RPBE//r²SCAN+rVV10 gives the etch step (*O)2SiF2 + H(g) → (*O)SiHF2 + *O• (H• breaking the Si-O back bond, from the Si side; once the site has reacted with 1 HF) on α-cristobalite SiO2(101) with 4.9 single silanols per nm² (1.63 nm² cell) (remark: r2SCAN+rVV10 missed its lab check on barriers; semilocal DFT tends to lower or remove radicals' barriers) a reaction barrier with respect to the adsorbed reactant of 1.85 eV, an ETS relative to the separated reactants of 1.93 eV, an activation energy of the reverse reaction of 0.51 eV and an overall barrier height, max(Ej − Ei) for state j after state i of 1.93 eV.